r2SCAN meta-GGA gives a one-layer AlGaSeTe$_2$ sheet isostructural with α-In$_2$Se$_3$, atomic layers Te-Al-Se-Ga-Te counted from the bottom (the polar form is the one with its fourfold metal below, in a form with one fourfold metal, as in the polar form, but sheared, on the polar form's lattice) (remark: not checked against measurements; the gap closes away from the polar form, so it's sensitive to the k-mesh; the polar form is unstable) an energy relative to the polar form of -5.36 meV per 5-atom cell.
DFT-LDA predicts that monolayer Al$_2$Te$_3$ in the α-In$_2$Se$_3$ structure (in a form with sixfold metals and the middle anion off-centre, on the polar form's lattice) (remark: not checked against measurements; the gap closes away from the polar form, so it's sensitive to the k-mesh) has an energy relative to the polar form of 35.42 meV per 5-atom cell.
r2SCAN+rVV10 gives an α-In2Se3-type monolayer of Al2S2Se (S-Al-S-Al-Se from the bottom) (the polar form is the one with its fourfold metal below, in the reversed form with its fourfold metal above, on the polar form's lattice) (remark: not checked against measurements) an energy relative to the polar form of 58.60 meV per 5-atom cell and an electrostatic potential step (vacuum above minus below) of 2.267 V.
r2SCAN meta-GGA predicts that monolayer In$_2$S$_3$ in the α-In$_2$Se$_3$ structure (at -1% biaxial strain, in a form with sixfold metals and the middle anion off-centre, on the polar form's lattice) (remark: not checked against measurements) has an energy relative to the polar form of -8.83 meV per 5-atom cell.